Simulation summary

r2SCAN+SOC gives Ta4N3 (I4/mmm, no. 139) (+0.8% uniaxial strain along [001]) a volume of 11.8 Å³ per atom. DFT (PBEsol) predicts that ordered BeTe0.5Se0.5 (Cmmm, no. 65) has a longitudinal speed of sound in a polycrystal of 4.739 km/s, a transverse speed of sound in a polycrystal of 2.577 km/s and an elastic Debye temperature of 313.8 K.